| compound | symmetry | case | functional | remark | result |
|---|---|---|---|---|---|
| ordered ZrIn0.5Al0.5 | I-4m2 | - | HISS+SOC | - | electronic DOS in a window of about ±0.2 eV centered on the Fermi energy 0.292 states/eV per atom; average electron speed at the Fermi level 4.264 10⁵ m/s |
| TiAuAg2 | I4/mmm | - | HSE06 hybrid DFT | doubtful: it relaxed to a cell whose proportions differ from the given one's by over 8% | electronic DOS in a window of about ±0.2 eV centered on the Fermi energy 0.405 states/eV per atom; DOS spin polarization near E_F 13.90 %; largest atomic spin magnetic moment 1.417 μ_B |
| NbWAlCu | Pmm2 | - | r2SCAN meta-GGA | - | electronic DOS in a window of about ±0.2 eV centered on the Fermi energy 0.614 states/eV per atom; average electron speed at the Fermi level 3.315 10⁵ m/s; direction-averaged Drude plasma frequency 4.080 eV; direction-averaged ρλ 12.90 10⁻¹⁶ Ω m² |
| NbMoSe3Te | P3m1 | -3% isotropic strain within the (0001) plane | HISS+SOC | - | electronic DOS in a window of about ±0.2 eV centered on the Fermi energy 0.348 states/eV per atom |
| ZrZnAl2 | P4/mmm | - | DFT (PBEsol) | - | electronic DOS in a window of about ±0.2 eV centered on the Fermi energy 0.250 states/eV per atom |
| Zr2Zn | I4/mmm | - | optB88-vdW | - | electronic DOS in a window of about ±0.2 eV centered on the Fermi energy 1.128 states/eV per atom; average electron speed at the Fermi level 3.295 10⁵ m/s |
| Nb3Mn | Cmmm | - | DFT (PBEsol) | - | electronic DOS in a window of about ±0.2 eV centered on the Fermi energy 1.044 states/eV per atom; average electron speed at the Fermi level 3.870 10⁵ m/s; VRH shear modulus G 57.32 GPa; Hill-averaged Young's modulus 156.8 GPa; isotropic Poisson ratio (VRH) 0.368; longitudinal acoustic velocity (polycrystalline average) 5.592 km s⁻¹ |
| In2SnSTe2 | P3m1 | - | DFT (PBEsol) | - | electronic DOS in a window of about ±0.2 eV centered on the Fermi energy 0.474 states/eV per atom; VRH shear modulus G 12.24 GPa; Hill-averaged Young's modulus 33.52 GPa; elastic tensor component C11 60.75 GPa; elastic tensor component C12 31.26 GPa; elastic tensor component C13 37.10 GPa |
| Ta | Im-3m | +4.5% shear, axes [110] and [001] | mBEEF | - | electronic DOS in a window of about ±0.2 eV centered on the Fermi energy 1.332 states/eV per atom; average electron speed at the Fermi level 6.132 10⁵ m/s; shear stress component 2.933 GPa |
| LaY2HfO | P4/mmm | - | PBEsol+SOC | - | electronic DOS in a window of about ±0.2 eV centered on the Fermi energy 1.051 states/eV per atom |
| LaAgIn2 | R3m | at the lattice parameters of SrAgIn2 | MS0 | - | electronic DOS in a window of about ±0.2 eV centered on the Fermi energy 0.670 states/eV per atom; average electron speed at the Fermi level 3.764 10⁵ m/s |
| CsCl-type AuZn | - | - | HSE06 hybrid DFT | - | electronic DOS in a window of about ±0.2 eV centered on the Fermi energy 0.197 states/eV per atom; average electron speed at the Fermi level 18.11 10⁵ m/s |
| ScRuNiZn | Pmmm | - | rSCAN | - | electronic DOS in a window of about ±0.2 eV centered on the Fermi energy 0.453 states/eV per atom; average electron speed at the Fermi level 4.501 10⁵ m/s |
| Mn2CoSn | F-43m | -1% isotropic strain within the (111) plane | MS-PBEl | - | electronic DOS in a window of about ±0.2 eV centered on the Fermi energy 0.682 states/eV per atom; average electron speed at the Fermi level 3.263 10⁵ m/s; strain energy 2.429 meV/atom; average in-plane stress (σ_xx + σ_yy)/2 (tensile > 0) -2.108 GPa |
| MgCuAl | Imma | pressurized to 15 GPa | optB88-vdW | - | electronic DOS in a window of about ±0.2 eV centered on the Fermi energy 0.205 states/eV per atom |
| ordered Zr0.75Hf0.25Si | Pm | - | AM05 | - | electronic DOS in a window of about ±0.2 eV centered on the Fermi energy 0.257 states/eV per atom |
| In3NbTe2 | I4/mmm | at the lattice parameters of In3SbTe2 | DFT (PBEsol) | - | electronic DOS in a window of about ±0.2 eV centered on the Fermi energy 1.242 states/eV per atom |
| NbV2Au3 | P4/mmm | - | rVV10 | - | electronic DOS in a window of about ±0.2 eV centered on the Fermi energy 1.226 states/eV per atom |
| V4Cr | R-3m | pressurized to 12 GPa | rev-vdW-DF2 | - | electronic DOS in a window of about ±0.2 eV centered on the Fermi energy 1.308 states/eV per atom |
| Ag3BiTe4 | I-42m | - | vdW-DF-cx | - | electronic DOS in a window of about ±0.2 eV centered on the Fermi energy 0.651 states/eV per atom |
| Y4SbP2Se | P2/m | at the lattice parameters of Y4AsP2Se | r2SCAN meta-GGA | - | electronic DOS in a window of about ±0.2 eV centered on the Fermi energy 0.223 states/eV per atom |
| Cu2In2B | Immm | - | HSE06 hybrid DFT | - | electronic DOS in a window of about ±0.2 eV centered on the Fermi energy 0.307 states/eV per atom |
| Mn2SnS4 | Cmmm | - | DFT (PBEsol) | - | electronic DOS in a window of about ±0.2 eV centered on the Fermi energy 0.121 states/eV per atom; largest atomic spin magnetic moment 4.102 μ_B |
| MnFe2Al3 | P4/mmm | pressurized to 12 GPa | PBEsol+SOC | - | electronic DOS in a window of about ±0.2 eV centered on the Fermi energy 0.935 states/eV per atom; largest atomic spin magnetic moment 1.993 μ_B; largest magnitude of the atomic orbital moment μ_L 0.042 μ_B |